{"formula": "fluorite CaF₂", "case": "defect pair of substitutional lanthanum on the calcium site and substitutional sodium on the calcium site (LaCa–NaCa), charge 0, atom: Na with 8 F at 2.35 to 2.51 Å, part of the defect", "xc": "r2SCAN ΔSCF", "remark": "such values missed their lab check, which had only other elements", "core-level Na 1s binding-energy shift (relative to Na on Ca's site at charge -1) [eV]": 0.55, "initial-state part of the Na 1s shift (relative to Na on Ca's site at charge -1) [eV]": 0.56, "final-state (screening) part of the Na 1s shift (relative to Na on Ca's site at charge -1) [eV]": -0.01}
{"formula": "romarchite (SnO)", "case": "defect pair of substitutional sodium on the tin site and a vacancy on the oxygen sublattice (NaSn–VO), charge +1, atom: Na with 3 O at 2.27 to 2.31 Å, part of the defect", "xc": "HSE06 ΔSCF on r2SCAN geometries", "remark": "such values missed their lab check, which had only other elements", "core-level Na 1s binding-energy shift (relative to Na on Sn's site at charge -1) [eV]": 0.80}